Relaxed structures from a DFT study of these cases:
- a 2-atom Pd cluster on β-Si3N4(10-10) with 4.5 NH2 and 4.5 NH per nm²
- a single Pd adatom on β-Si3N4(10-10) with 4.5 NH2 and 4.5 NH per nm²
- a 3-atom Pd cluster on β-Si3N4(10-10) with 4.5 NH2 and 4.5 NH per nm²
- a 4-atom Pd cluster on β-Si3N4(10-10) with 4.5 NH2 and 4.5 NH per nm²
- a 5-atom Pd cluster on β-Si3N4(10-10) with 4.5 NH2 and 4.5 NH per nm²
- a 6-atom Pd cluster on β-Si3N4(10-10) with 4.5 NH2 and 4.5 NH per nm²

They can include metastable forms and reference structures, such as a clean host or a free molecule. Learned potentials proposed many of the starting structures, and made any amorphous part.

A slab (H30N54Pd2Si36), relaxed in r2SCAN+rVV10 with the first 48 atoms held:
122
Lattice="11.5584 0 0 -1.5723 11.451 0 0 0 27.6" pbc="T T F"
H 10.956 0.417 2
H 8.768 2.326 2
H 6.58 4.234 2
H 4.391 6.142 2
H 2.203 8.051 2
H 0.014 9.96 2
H 4.838 0.961 3.159
H 2.649 2.87 3.159
H 0.461 4.778 3.159
H 9.831 6.686 3.159
H 7.642 8.595 3.159
H 5.454 10.504 3.159
Si 10.872 0.317 3.477
Si 8.683 2.225 3.477
Si 6.495 4.134 3.477
Si 4.306 6.042 3.477
Si 2.118 7.951 3.477
Si -0.071 9.859 3.477
N 5.232 0.477 3.956
N 9.247 0.663 3.975
N 3.044 2.386 3.956
N 7.058 2.571 3.975
N 0.855 4.294 3.956
N 4.87 4.48 3.975
N 10.225 6.203 3.956
N 2.681 6.388 3.975
N 8.037 8.111 3.956
N 0.493 8.297 3.975
N 5.848 10.02 3.956
N 9.863 10.205 3.975
N 0.355 1.511 4.179
N 9.725 3.42 4.179
N 7.536 5.328 4.179
N 5.348 7.237 4.179
N 3.159 9.145 4.179
N 0.971 11.054 4.179
Si 1.998 1.186 4.629
Si -0.19 3.095 4.629
Si 9.18 5.004 4.629
Si 6.991 6.912 4.629
Si 4.803 8.82 4.629
Si 2.614 10.729 4.629
Si 6.138 1.516 4.997
Si 3.95 3.425 4.997
Si 1.761 5.333 4.997
Si -0.427 7.242 4.997
Si 8.943 9.15 4.997
Si 6.754 11.059 4.997
N 7.252 0.604 5.949
N 2.87 4.411 5.942
N 0.686 6.325 5.943
N 10.056 8.237 5.943
N 7.865 10.136 5.944
N 5.066 2.509 5.95
N 2.125 1.268 6.358
N -0.059 3.188 6.356
N 9.303 5.093 6.363
N 7.103 6.986 6.355
N 4.922 8.901 6.359
N 2.738 10.809 6.358
Si 3.237 0.34 7.311
Si 1.042 2.242 7.3
Si 10.405 4.156 7.302
Si 8.225 6.078 7.315
Si 6.029 7.966 7.309
Si 3.845 9.88 7.313
Si 7.359 0.718 7.679
Si 5.185 2.63 7.681
Si 2.995 4.54 7.663
Si 0.801 6.457 7.671
Si 10.165 8.353 7.674
Si 7.98 10.235 7.671
N 4.616 4.202 8.142
N 2.431 6.11 8.136
N 0.24 8.019 8.136
N 8.985 0.341 8.155
N 6.819 2.296 8.188
N 9.615 9.928 8.168
N 0.127 1.204 8.337
N 4.137 1.416 8.307
N 9.491 3.063 8.293
N 1.937 3.329 8.304
N -0.175 5.173 8.34
N 9.131 7.148 8.289
N 6.935 9.031 8.316
N 4.745 10.955 8.314
N 7.308 5.033 8.354
N 5.13 6.933 8.367
N 2.95 8.843 8.376
N 0.766 10.746 8.362
Si 10.051 1.521 8.803
Si 7.912 3.502 8.845
H 0.516 4.533 8.765
Si 1.317 9.169 8.844
Si -0.859 11.1 8.847
Si 5.686 5.363 8.851
Si 3.505 7.264 8.854
H 4.492 0.972 9.144
H 7.332 8.551 9.114
H 5.153 10.473 9.107
H 2.276 2.905 9.158
H 9.388 6.739 9.216
Pd 10.192 5.101 10.162
N 9.83 1.363 10.506
N 5.639 5.083 10.546
N 1.238 8.884 10.54
N 7.757 3.317 10.621
N 3.452 6.981 10.553
N -0.855 10.95 10.568
H 9.477 0.515 10.919
H 8.147 2.404 10.862
H 6.76 3.374 10.851
H 2.533 7.164 10.944
H 0.309 8.928 10.937
H 4.75 5.336 10.965
H 0.012 11.236 11.003
H 9.938 11.41 11.039
H 6.41 5.476 11.087
H 4.142 7.487 11.094
H 1.877 9.408 11.123
H 10.269 1.99 11.168
Pd 8.554 4.603 11.985

A slab (H30N54Pd2Si36), relaxed in r2SCAN+rVV10 with the first 48 atoms held:
122
Lattice="11.5584 0 0 -1.5723 11.451 0 0 0 27.6" pbc="T T F"
H 10.956 0.417 2
H 8.768 2.326 2
H 6.58 4.234 2
H 4.391 6.142 2
H 2.203 8.051 2
H 0.014 9.96 2
H 4.838 0.961 3.159
H 2.649 2.87 3.159
H 0.461 4.778 3.159
H 9.831 6.686 3.159
H 7.642 8.595 3.159
H 5.454 10.504 3.159
Si 10.872 0.317 3.477
Si 8.683 2.225 3.477
Si 6.495 4.134 3.477
Si 4.306 6.042 3.477
Si 2.118 7.951 3.477
Si -0.071 9.859 3.477
N 5.232 0.477 3.956
N 9.247 0.663 3.975
N 3.044 2.386 3.956
N 7.058 2.571 3.975
N 0.855 4.294 3.956
N 4.87 4.48 3.975
N 10.225 6.203 3.956
N 2.681 6.388 3.975
N 8.037 8.111 3.956
N 0.493 8.297 3.975
N 5.848 10.02 3.956
N 9.863 10.205 3.975
N 0.355 1.511 4.179
N 9.725 3.42 4.179
N 7.536 5.328 4.179
N 5.348 7.237 4.179
N 3.159 9.145 4.179
N 0.971 11.054 4.179
Si 1.998 1.186 4.629
Si -0.19 3.095 4.629
Si 9.18 5.004 4.629
Si 6.991 6.912 4.629
Si 4.803 8.82 4.629
Si 2.614 10.729 4.629
Si 6.138 1.516 4.997
Si 3.95 3.425 4.997
Si 1.761 5.333 4.997
Si -0.427 7.242 4.997
Si 8.943 9.15 4.997
Si 6.754 11.059 4.997
N 7.252 0.602 5.943
N 5.061 2.502 5.945
N 2.875 4.421 5.949
N 10.052 8.228 5.943
N 7.867 10.142 5.943
N 0.689 6.326 5.95
N 2.116 1.267 6.36
N -0.067 3.175 6.358
N 9.307 5.085 6.358
N 7.123 7.005 6.356
N 4.926 8.91 6.363
N 2.725 10.803 6.355
Si 3.224 0.333 7.308
Si 1.04 2.246 7.313
Si 10.418 4.157 7.31
Si 8.223 6.059 7.3
Si 6.028 7.973 7.301
Si 3.848 9.895 7.315
Si 7.36 0.719 7.674
Si 5.176 2.601 7.672
Si 2.983 4.534 7.678
Si 0.808 6.446 7.681
Si 10.176 8.356 7.664
Si 7.981 10.274 7.67
N 8.994 0.384 8.136
N 0.239 8.018 8.145
N 9.612 9.927 8.136
N 6.811 2.294 8.167
N 4.607 4.157 8.156
N 2.442 6.112 8.187
N 4.13 1.396 8.316
N 1.941 3.32 8.315
N 7.307 5.021 8.336
N -0.24 5.233 8.307
N 5.114 6.879 8.29
N 9.118 7.145 8.304
N 7.005 8.991 8.341
N 4.753 10.964 8.289
N 0.144 1.208 8.376
N 9.519 3.112 8.361
N 2.931 8.85 8.355
N 0.752 10.751 8.367
Si 10.07 1.536 8.844
Si 7.894 3.466 8.848
Si 5.673 5.338 8.806
Si 3.535 7.318 8.844
H 7.696 8.35 8.766
Si 1.309 9.181 8.85
Si -0.873 11.082 8.853
H 4.527 0.917 9.115
H 2.352 2.836 9.103
H 0.114 4.789 9.144
H 9.455 6.722 9.16
H 5.01 10.556 9.216
Pd 5.809 8.912 10.16
N 9.989 1.254 10.54
N 5.463 5.18 10.506
N 1.263 8.909 10.548
N 7.893 3.32 10.569
N 3.363 7.132 10.62
N -0.927 10.8 10.553
H 2.365 7.239 10.837
H 9.059 1.304 10.937
H 5.051 4.364 10.928
H 3.702 6.202 10.866
H 9.711 10.981 10.941
H 8.758 3.61 11.004
H 7.127 3.796 11.025
H 0.372 9.162 10.963
H 10.628 1.779 11.122
H 2.027 9.315 11.086
H -0.242 11.312 11.094
H 5.842 5.844 11.169
Pd 4.198 8.377 11.997

A slab (H30N54Pd2Si36), relaxed in PBEsol with the first 48 atoms held:
122
Lattice="11.5584 0 0 -1.5723 11.451 0 0 0 27.6" pbc="T T F"
H 10.956 0.417 2
H 8.768 2.326 2
H 6.58 4.234 2
H 4.391 6.142 2
H 2.203 8.051 2
H 0.014 9.96 2
H 4.838 0.961 3.159
H 2.649 2.87 3.159
H 0.461 4.778 3.159
H 9.831 6.686 3.159
H 7.642 8.595 3.159
H 5.454 10.504 3.159
Si 10.872 0.317 3.477
Si 8.683 2.225 3.477
Si 6.495 4.134 3.477
Si 4.306 6.042 3.477
Si 2.118 7.951 3.477
Si -0.071 9.859 3.477
N 5.232 0.477 3.956
N 9.247 0.663 3.975
N 3.044 2.386 3.956
N 7.058 2.571 3.975
N 0.855 4.294 3.956
N 4.87 4.48 3.975
N 10.225 6.203 3.956
N 2.681 6.388 3.975
N 8.037 8.111 3.956
N 0.493 8.297 3.975
N 5.848 10.02 3.956
N 9.863 10.205 3.975
N 0.355 1.511 4.179
N 9.725 3.42 4.179
N 7.536 5.328 4.179
N 5.348 7.237 4.179
N 3.159 9.145 4.179
N 0.971 11.054 4.179
Si 1.998 1.186 4.629
Si -0.19 3.095 4.629
Si 9.18 5.004 4.629
Si 6.991 6.912 4.629
Si 4.803 8.82 4.629
Si 2.614 10.729 4.629
Si 6.138 1.516 4.997
Si 3.95 3.425 4.997
Si 1.761 5.333 4.997
Si -0.427 7.242 4.997
Si 8.943 9.15 4.997
Si 6.754 11.059 4.997
N 7.238 0.592 5.926
N 10.062 8.229 5.944
N 5.06 2.507 5.95
N 2.883 4.433 5.968
N 0.7 6.335 5.968
N 7.856 10.122 5.955
N 2.11 1.275 6.368
N -0.077 3.167 6.375
N 9.315 5.084 6.368
N 7.153 7.021 6.361
N 4.947 8.936 6.357
N 2.732 10.831 6.355
Si 3.232 0.354 7.319
Si 1.049 2.26 7.34
Si 10.427 4.168 7.339
Si 8.244 6.071 7.315
Si 6.045 7.992 7.293
Si 3.87 9.926 7.307
Si 7.382 0.742 7.641
Si 5.18 2.613 7.681
Si 3.004 4.555 7.712
Si 0.827 6.457 7.711
Si 10.197 8.373 7.663
Si 7.994 10.305 7.696
N 9.053 0.477 7.98
N 6.83 2.305 8.125
N 9.639 9.949 8.098
N 4.633 4.169 8.195
N 5.11 6.861 8.207
N 0.247 8.027 8.193
N 4.137 1.41 8.339
N 1.951 3.339 8.338
N -0.234 5.249 8.339
N 2.456 6.131 8.263
N 9.128 7.172 8.328
N 2.92 8.874 8.297
N 4.785 10.99 8.292
N 7.348 5.044 8.393
N 7.035 8.987 8.392
N 0.76 10.784 8.404
N 0.167 1.234 8.454
N 9.529 3.157 8.452
H 7.795 8.329 8.718
Si 5.693 5.371 8.839
Si 3.568 7.368 8.841
Si 10.07 1.556 8.863
Si 7.868 3.465 8.866
Si 1.326 9.209 8.858
Si -0.877 11.082 8.885
H 4.557 0.913 9.127
H 9.525 6.71 9.15
H 2.345 2.865 9.154
H 0.146 4.781 9.165
H 5.085 10.607 9.23
Pd 5.704 8.734 9.981
N 9.877 1.28 10.605
N 7.565 3.233 10.558
N 5.5 5.381 10.565
N 3.85 7.599 10.571
N 1.361 8.996 10.584
N -1.053 10.697 10.559
Pd 7.196 10.88 10.565
H 9.519 10.496 10.838
H 7.344 2.285 10.875
H 5.801 4.481 10.957
H 6.076 6.124 10.989
H 4.141 6.719 11.027
H 3.003 7.995 11.012
H 0.411 9.082 10.967
H 1.924 9.723 11.038
H 10.774 1.139 11.079
H 9.355 2.03 11.069
H 8.015 3.797 11.279
H -0.549 11.211 11.282

A slab (H30N54Pd2Si36), relaxed in rev-vdW-DF2 with the first 48 atoms held:
122
Lattice="11.5584 0 0 -1.5723 11.451 0 0 0 27.6" pbc="T T F"
H 10.956 0.417 2
H 8.768 2.326 2
H 6.58 4.234 2
H 4.391 6.142 2
H 2.203 8.051 2
H 0.014 9.96 2
H 4.838 0.961 3.159
H 2.649 2.87 3.159
H 0.461 4.778 3.159
H 9.831 6.686 3.159
H 7.642 8.595 3.159
H 5.454 10.504 3.159
Si 10.872 0.317 3.477
Si 8.683 2.225 3.477
Si 6.495 4.134 3.477
Si 4.306 6.042 3.477
Si 2.118 7.951 3.477
Si -0.071 9.859 3.477
N 5.232 0.477 3.956
N 9.247 0.663 3.975
N 3.044 2.386 3.956
N 7.058 2.571 3.975
N 0.855 4.294 3.956
N 4.87 4.48 3.975
N 10.225 6.203 3.956
N 2.681 6.388 3.975
N 8.037 8.111 3.956
N 0.493 8.297 3.975
N 5.848 10.02 3.956
N 9.863 10.205 3.975
N 0.355 1.511 4.179
N 9.725 3.42 4.179
N 7.536 5.328 4.179
N 5.348 7.237 4.179
N 3.159 9.145 4.179
N 0.971 11.054 4.179
Si 1.998 1.186 4.629
Si -0.19 3.095 4.629
Si 9.18 5.004 4.629
Si 6.991 6.912 4.629
Si 4.803 8.82 4.629
Si 2.614 10.729 4.629
Si 6.138 1.516 4.997
Si 3.95 3.425 4.997
Si 1.761 5.333 4.997
Si -0.427 7.242 4.997
Si 8.943 9.15 4.997
Si 6.754 11.059 4.997
N 7.245 0.595 5.933
N 5.058 2.503 5.954
N 2.881 4.43 5.972
N 0.699 6.334 5.972
N 10.06 8.23 5.95
N 7.854 10.122 5.955
N 2.105 1.272 6.371
N -0.081 3.168 6.377
N 9.307 5.084 6.371
N 7.146 7.019 6.366
N 4.94 8.932 6.363
N 2.724 10.826 6.359
Si 3.232 0.358 7.329
Si 1.049 2.263 7.345
Si 10.426 4.173 7.343
Si 8.244 6.075 7.328
Si 6.048 7.998 7.304
Si 3.866 9.929 7.317
Si 7.395 0.748 7.654
Si 5.192 2.623 7.686
Si 3.013 4.563 7.718
Si 0.835 6.467 7.718
Si 10.2 8.378 7.674
Si 7.997 10.308 7.689
N 9.061 0.469 8.034
N 6.845 2.317 8.127
N 9.64 9.958 8.112
N 4.649 4.187 8.19
N 0.258 8.042 8.195
N 4.147 1.42 8.332
N 1.952 3.35 8.332
N -0.233 5.261 8.335
N 2.468 6.142 8.266
N 5.13 6.897 8.274
N 9.131 7.178 8.334
N 2.933 8.891 8.343
N 4.798 10.989 8.288
N 7.355 5.058 8.425
N 7.011 9.018 8.405
N 0.765 10.798 8.432
N 0.172 1.246 8.473
N 9.533 3.169 8.468
H 7.737 8.372 8.788
Si 10.078 1.575 8.891
Si 7.871 3.475 8.892
Si 5.699 5.382 8.868
Si 3.569 7.375 8.885
Si 1.329 9.219 8.885
Si -0.876 11.094 8.903
H 4.444 1.012 9.219
H 2.226 2.961 9.235
H 0.051 4.86 9.229
H 9.475 6.75 9.195
H 5.016 10.672 9.258
Pd 5.703 8.771 10.118
N 9.893 1.333 10.643
N 7.558 3.225 10.578
N 5.471 5.342 10.59
N 3.805 7.572 10.627
N 1.327 8.986 10.612
N -1.071 10.71 10.578
Pd 7.069 10.99 10.806
H 7.369 2.271 10.901
H 9.517 10.501 10.879
H 5.71 4.425 10.977
H 0.376 9.04 10.987
H 10.785 1.168 11.116
H 9.42 2.116 11.1
H 6.038 6.048 11.074
H 4.08 6.693 11.079
H 2.957 7.956 11.063
H 1.882 9.693 11.104
H 7.968 3.806 11.306
H -0.549 11.2 11.303

A slab (H30N54Pd2Si36), relaxed in PBEsol with the first 48 atoms held:
122
Lattice="11.5584 0 0 -1.5723 11.451 0 0 0 27.6" pbc="T T F"
H 10.956 0.417 2
H 8.768 2.326 2
H 6.58 4.234 2
H 4.391 6.142 2
H 2.203 8.051 2
H 0.014 9.96 2
H 4.838 0.961 3.159
H 2.649 2.87 3.159
H 0.461 4.778 3.159
H 9.831 6.686 3.159
H 7.642 8.595 3.159
H 5.454 10.504 3.159
Si 10.872 0.317 3.477
Si 8.683 2.225 3.477
Si 6.495 4.134 3.477
Si 4.306 6.042 3.477
Si 2.118 7.951 3.477
Si -0.071 9.859 3.477
N 5.232 0.477 3.956
N 9.247 0.663 3.975
N 3.044 2.386 3.956
N 7.058 2.571 3.975
N 0.855 4.294 3.956
N 4.87 4.48 3.975
N 10.225 6.203 3.956
N 2.681 6.388 3.975
N 8.037 8.111 3.956
N 0.493 8.297 3.975
N 5.848 10.02 3.956
N 9.863 10.205 3.975
N 0.355 1.511 4.179
N 9.725 3.42 4.179
N 7.536 5.328 4.179
N 5.348 7.237 4.179
N 3.159 9.145 4.179
N 0.971 11.054 4.179
Si 1.998 1.186 4.629
Si -0.19 3.095 4.629
Si 9.18 5.004 4.629
Si 6.991 6.912 4.629
Si 4.803 8.82 4.629
Si 2.614 10.729 4.629
Si 6.138 1.516 4.997
Si 3.95 3.425 4.997
Si 1.761 5.333 4.997
Si -0.427 7.242 4.997
Si 8.943 9.15 4.997
Si 6.754 11.059 4.997
N 2.873 4.415 5.948
N 7.868 10.138 5.95
N 7.257 0.61 5.956
N 5.07 2.513 5.957
N 0.686 6.326 5.954
N 10.06 8.239 5.951
N 2.129 1.271 6.365
N -0.053 3.192 6.361
N 9.31 5.102 6.367
N 7.106 6.99 6.359
N 4.925 8.905 6.365
N 2.741 10.813 6.364
Si 3.244 0.346 7.323
Si 1.044 2.245 7.31
Si 10.407 4.158 7.313
Si 8.229 6.082 7.328
Si 6.03 7.967 7.317
Si 3.85 9.887 7.324
Si 7.359 0.727 7.693
Si 5.194 2.631 7.695
Si 2.995 4.541 7.673
Si 0.798 6.456 7.688
Si 10.165 8.355 7.687
Si 7.977 10.228 7.682
N 8.981 0.33 8.176
N 6.828 2.306 8.212
N 4.612 4.2 8.157
N 2.431 6.111 8.156
N 0.237 8.017 8.167
N 9.614 9.929 8.183
N 4.15 1.41 8.337
N 9.49 3.035 8.274
N 1.934 3.33 8.332
N 9.115 7.163 8.318
N 6.928 9.028 8.35
N 4.752 10.952 8.348
N 0.132 1.204 8.359
N 7.298 5.037 8.36
N -0.163 5.157 8.372
N 5.128 6.933 8.379
N 2.951 8.845 8.388
N 0.769 10.749 8.38
Si 10.05 1.509 8.823
H 0.566 4.497 8.75
Si 7.935 3.523 8.882
Si 5.682 5.363 8.873
Si 3.507 7.268 8.877
Si 1.322 9.173 8.872
Si -0.857 11.097 8.869
H 5.27 10.394 9.038
H 4.601 0.893 9.098
H 2.339 2.861 9.146
H 7.415 8.482 9.07
H 9.398 6.713 9.241
Pd 10.047 5.008 10.029
N 9.812 1.37 10.533
N 5.63 5.086 10.576
N 3.456 6.998 10.587
N 1.252 8.901 10.58
N -0.869 10.931 10.597
N 7.713 3.307 10.66
H 8.086 2.369 10.89
H 6.694 3.417 10.858
H 9.415 0.536 10.955
H 4.738 5.398 10.985
H 2.527 7.238 10.961
H 0.309 9.027 10.965
H -0.028 11.317 11.032
H 9.876 11.379 11.028
H 6.431 5.464 11.111
H 4.156 7.535 11.104
H 1.905 9.46 11.133
H 10.208 2.036 11.2
Pd 8.535 4.584 11.957

A slab (H30N54Pd2Si36), relaxed in rev-vdW-DF2 with the first 48 atoms held:
122
Lattice="11.5584 0 0 -1.5723 11.451 0 0 0 27.6" pbc="T T F"
H 10.956 0.417 2
H 8.768 2.326 2
H 6.58 4.234 2
H 4.391 6.142 2
H 2.203 8.051 2
H 0.014 9.96 2
H 4.838 0.961 3.159
H 2.649 2.87 3.159
H 0.461 4.778 3.159
H 9.831 6.686 3.159
H 7.642 8.595 3.159
H 5.454 10.504 3.159
Si 10.872 0.317 3.477
Si 8.683 2.225 3.477
Si 6.495 4.134 3.477
Si 4.306 6.042 3.477
Si 2.118 7.951 3.477
Si -0.071 9.859 3.477
N 5.232 0.477 3.956
N 9.247 0.663 3.975
N 3.044 2.386 3.956
N 7.058 2.571 3.975
N 0.855 4.294 3.956
N 4.87 4.48 3.975
N 10.225 6.203 3.956
N 2.681 6.388 3.975
N 8.037 8.111 3.956
N 0.493 8.297 3.975
N 5.848 10.02 3.956
N 9.863 10.205 3.975
N 0.355 1.511 4.179
N 9.725 3.42 4.179
N 7.536 5.328 4.179
N 5.348 7.237 4.179
N 3.159 9.145 4.179
N 0.971 11.054 4.179
Si 1.998 1.186 4.629
Si -0.19 3.095 4.629
Si 9.18 5.004 4.629
Si 6.991 6.912 4.629
Si 4.803 8.82 4.629
Si 2.614 10.729 4.629
Si 6.138 1.516 4.997
Si 3.95 3.425 4.997
Si 1.761 5.333 4.997
Si -0.427 7.242 4.997
Si 8.943 9.15 4.997
Si 6.754 11.059 4.997
N 7.254 0.607 5.96
N 5.069 2.51 5.961
N 2.871 4.412 5.952
N 0.685 6.324 5.955
N 10.058 8.238 5.953
N 7.866 10.137 5.954
N 2.127 1.268 6.368
N -0.055 3.192 6.367
N 9.303 5.095 6.373
N 7.101 6.986 6.365
N 4.921 8.902 6.37
N 2.739 10.81 6.368
Si 3.246 0.349 7.332
Si 1.052 2.252 7.321
Si 10.415 4.167 7.322
Si 8.233 6.089 7.335
Si 6.035 7.975 7.33
Si 3.853 9.89 7.334
Si 7.372 0.734 7.697
Si 5.201 2.644 7.699
Si 3.008 4.554 7.679
Si 0.81 6.47 7.69
Si 10.178 8.368 7.691
Si 7.993 10.246 7.688
N 9.001 0.357 8.172
N 6.839 2.317 8.213
N 4.633 4.221 8.156
N 2.446 6.129 8.154
N 0.257 8.039 8.155
N 9.632 9.947 8.187
N 4.147 1.43 8.333
N 9.51 3.078 8.338
N 1.947 3.342 8.331
N 9.141 7.161 8.314
N 6.943 9.042 8.344
N 4.754 10.969 8.341
N 0.146 1.224 8.389
N 7.324 5.055 8.404
N -0.17 5.186 8.38
N 5.145 6.953 8.419
N 2.968 8.863 8.429
N 0.785 10.767 8.416
H 0.531 4.537 8.8
Si 10.064 1.531 8.85
Si 7.931 3.522 8.901
Si 5.697 5.376 8.9
Si 3.515 7.278 8.905
Si 1.33 9.183 8.895
Si -0.845 11.113 8.898
H 5.157 10.486 9.146
H 4.494 0.987 9.185
H 2.286 2.915 9.195
H 7.336 8.561 9.155
H 9.387 6.755 9.255
Pd 10.19 5.102 10.213
N 9.819 1.347 10.557
N 5.624 5.07 10.599
N 3.442 6.97 10.61
N 1.231 8.873 10.596
N -0.863 10.938 10.627
N 7.748 3.313 10.688
H 8.132 2.385 10.921
H 6.737 3.378 10.9
H 9.441 0.49 10.952
H 4.718 5.323 11.004
H 2.507 7.154 10.988
H 0.284 8.914 10.98
H -0.003 11.245 11.081
H 9.906 11.386 11.088
H 10.251 1.968 11.242
H 6.389 5.469 11.162
H 4.126 7.484 11.169
H 1.86 9.406 11.198
Pd 8.555 4.583 12.059

A slab (H30N54Pd3Si36, net moment 2 μB), relaxed in r2SCAN+rVV10 with the first 48 atoms held:
123
Lattice="11.5584 0 0 -1.5723 11.451 0 0 0 27.6" pbc="T T F"
H 10.956 0.417 2
H 8.768 2.326 2
H 6.58 4.234 2
H 4.391 6.142 2
H 2.203 8.051 2
H 0.014 9.96 2
H 4.838 0.961 3.159
H 2.649 2.87 3.159
H 0.461 4.778 3.159
H 9.831 6.686 3.159
H 7.642 8.595 3.159
H 5.454 10.504 3.159
Si 10.872 0.317 3.477
Si 8.683 2.225 3.477
Si 6.495 4.134 3.477
Si 4.306 6.042 3.477
Si 2.118 7.951 3.477
Si -0.071 9.859 3.477
N 5.232 0.477 3.956
N 9.247 0.663 3.975
N 3.044 2.386 3.956
N 7.058 2.571 3.975
N 0.855 4.294 3.956
N 4.87 4.48 3.975
N 10.225 6.203 3.956
N 2.681 6.388 3.975
N 8.037 8.111 3.956
N 0.493 8.297 3.975
N 5.848 10.02 3.956
N 9.863 10.205 3.975
N 0.355 1.511 4.179
N 9.725 3.42 4.179
N 7.536 5.328 4.179
N 5.348 7.237 4.179
N 3.159 9.145 4.179
N 0.971 11.054 4.179
Si 1.998 1.186 4.629
Si -0.19 3.095 4.629
Si 9.18 5.004 4.629
Si 6.991 6.912 4.629
Si 4.803 8.82 4.629
Si 2.614 10.729 4.629
Si 6.138 1.516 4.997
Si 3.95 3.425 4.997
Si 1.761 5.333 4.997
Si -0.427 7.242 4.997
Si 8.943 9.15 4.997
Si 6.754 11.059 4.997
N 7.25 0.593 5.936
N 5.061 2.504 5.948
N 0.688 6.327 5.949
N 10.055 8.232 5.943
N 7.872 10.144 5.935
N 2.881 4.42 5.952
N 2.108 1.27 6.358
N -0.074 3.178 6.36
N 9.304 5.088 6.359
N 7.119 7.011 6.368
N 4.925 8.916 6.36
N 2.713 10.806 6.35
Si 3.23 0.351 7.31
Si 1.045 2.261 7.317
Si 10.418 4.163 7.318
Si 8.233 6.068 7.309
Si 6.029 7.993 7.313
Si 3.837 9.897 7.302
Si 7.365 0.718 7.658
Si 5.188 2.629 7.676
Si 3.009 4.546 7.683
Si 0.815 6.455 7.678
Si 10.196 8.373 7.663
Si 8.01 10.284 7.651
N 9.007 0.39 8.118
N 6.827 2.289 8.132
N 0.257 8.034 8.148
N 9.636 9.95 8.123
N 4.648 4.204 8.172
N 2.45 6.122 8.164
N 4.138 1.425 8.294
N 1.952 3.342 8.299
N -0.244 5.253 8.302
N 9.128 7.168 8.304
N 7.027 9.012 8.345
N 4.758 10.96 8.258
N 0.146 1.239 8.397
N 9.523 3.136 8.399
N 7.342 5.039 8.378
N 5.134 6.95 8.357
N 2.942 8.865 8.362
N 0.764 10.777 8.382
H 7.71 8.34 8.735
Si 7.873 3.46 8.849
Si 3.517 7.316 8.845
Si 10.061 1.549 8.86
Si 5.704 5.397 8.862
Si 1.322 9.203 8.862
Si -0.864 11.108 8.864
H 4.353 1.081 9.221
H 2.225 2.955 9.192
H 0.055 4.852 9.181
H 9.473 6.741 9.155
H 4.805 10.754 9.263
Pd 6.547 9.872 10.321
N 9.904 1.225 10.529
N 7.58 3.274 10.54
N 5.534 5.375 10.579
N 3.452 7.202 10.598
N 1.294 8.944 10.561
N -0.92 10.804 10.558
H 7.427 2.32 10.848
H 9.081 0.744 10.891
H 3.85 6.311 10.909
H 2.491 7.329 10.918
H 5.957 4.547 10.989
H 5.933 6.198 11.026
H 0.4 9.172 10.982
H 9.723 10.974 10.959
H 2.045 9.408 11.073
H -0.229 11.301 11.107
H 10.362 1.777 11.237
H 8.216 3.726 11.183
Pd 4.591 8.75 11.541
Pd 5.419 11.007 12.26
